{"compound": "tetragonal CdSiP2", "space_group": "I-42d", "system": "electron carriers", "method": "r2SCAN with spin–orbit coupling", "Seebeck coefficient (1e+18 cm⁻³ doping, 900 K) [uV/K]": -562, "Seebeck coefficient (1e+19 cm⁻³ doping, 900 K) [uV/K]": -368, "Seebeck coefficient (1e+20 cm⁻³ doping, 900 K) [uV/K]": -206, "Seebeck coefficient (1e+21 cm⁻³ doping, 900 K) [uV/K]": -98}
{"compound": "tetragonal Cs3TaO8", "space_group": "I-42m", "system": "electron carriers", "method": "r2SCAN with spin–orbit coupling", "Seebeck coefficient (1e+18 cm⁻³ doping, 600 K) [uV/K]": -688, "Seebeck coefficient (1e+19 cm⁻³ doping, 600 K) [uV/K]": -490, "Seebeck coefficient (1e+20 cm⁻³ doping, 600 K) [uV/K]": -294, "Seebeck coefficient (1e+21 cm⁻³ doping, 600 K) [uV/K]": -120}
{"compound": "rhombohedral V3CrZn2O8", "space_group": "R-3", "system": "T = 600 K", "method": "r2SCAN+U", "frequency at 50% cumulative lattice thermal conductivity [cm⁻¹]": 76, "frequency at 90% cumulative lattice thermal conductivity [cm⁻¹]": 221}
{"compound": "rhombohedral IrYSr3O6", "space_group": "R-3c", "method": "r²SCAN", "vibrational free energy at 50 K [meV per atom]": 53, "vibrational free energy at 100 K [meV per atom]": 51, "vibrational free energy at 200 K [meV per atom]": 40, "vibrational free energy at 298 K [meV per atom]": 20, "vibrational free energy at 600 K [meV per atom]": -80, "vibrational free energy at 1000 K [meV per atom]": -270}
{"compound": "rhombohedral TiZrBa2S6", "space_group": "R-3m", "method": "r²SCAN", "remark": "has imaginary modes", "most negative phonon frequency [cm⁻¹]": -76}
{"compound": "orthorhombic MgCaSrSbAs", "space_group": "Cmc21", "method": "r2SCAN+rVV10", "rms displacement u_rms of Mg along [100] at T = 298 K [angstrom]": 0.094, "root-mean-square displacement of magnesium atoms along b at 298 K [angstrom]": 0.107, "298 K rms displacement ⟨u_c²⟩^(1/2) of magnesium atoms [angstrom]": 0.115, "rms displacement u_rms of Sb along [100] at T = 298 K [angstrom]": 0.087, "root-mean-square displacement of antimony atoms along b at 298 K [angstrom]": 0.094, "298 K rms displacement ⟨u_c²⟩^(1/2) of antimony atoms [angstrom]": 0.111}
{"compound": "tetragonal Zn2GeSe4", "space_group": "I-42m", "system": "T = 300 K", "method": "r²SCAN", "a-axis lattice thermal conductivity of a single 100 nm grain [W/m·K]": 2.8, "grain-interior phonon thermal conductivity parallel to b at 100 nm grain size [W/m·K]": 2.8, "lattice thermal conductivity along the c axis within a single 100 nm grain [W/m·K]": 4.8}
{"compound": "tetragonal CoTa4P", "space_group": "P4/mcc", "method": "r²SCAN", "mean Ta on-site force constant [N/m]": 201, "mean Co on-site force constant [N/m]": 225, "mean P on-site force constant [N/m]": 188}
{"compound": "orthorhombic HfMnBa2Se5", "space_group": "Cmc21", "system": "T = 600 K", "method": "r2SCAN+rVV10", "frequency at 50% cumulative lattice thermal conductivity [cm⁻¹]": 30, "frequency at 90% cumulative lattice thermal conductivity [cm⁻¹]": 86}
{"compound": "CoPt3O6", "space_group": "Cmmm", "system": "at 300 K", "method": "r2SCAN+U", "phonon frequency at 50% of cumulative κ_lat (grain size 100 nm) [cm⁻¹]": 114, "phonon frequency at 90% of cumulative κ_lat (grain size 100 nm) [cm⁻¹]": 245}
{"compound": "A15 Mo3Ge", "space_group": "Pm-3n", "system": "T = 300 K", "method": "r²SCAN", "frequency at 50% cumulative lattice thermal conductivity [cm⁻¹]": 123, "frequency at 90% cumulative lattice thermal conductivity [cm⁻¹]": 219}
{"compound": "SrHfWO6", "space_group": "P-31c", "method": "r²SCAN", "maximum phonon frequency [cm⁻¹]": 796, "mean phonon frequency [cm⁻¹]": 354, "Debye temperature ΘD based on the mean phonon frequency ⟨ω⟩ [K]": 678, "largest phonon band gap [cm⁻¹]": 65, "ZPE [meV per atom]": 65.7, "specific heat capacity at constant volume cV (T = 298 K) [J/(g K)]": 0.313}